DFT results

Q: What does r2SCAN on HSE06 geometries give for Y_{Si} in elemental silicon (charge 0, spin 1/2, about C1 symmetry, nucleus: Si with 4 Si at 2.35 to 2.36 Å, 5.32 Å from the atom with the most spin) (remark: sensitive to the k-mesh)?
A: The N↑ − N↓ in the atom's Voronoi cell is 0.028 electrons.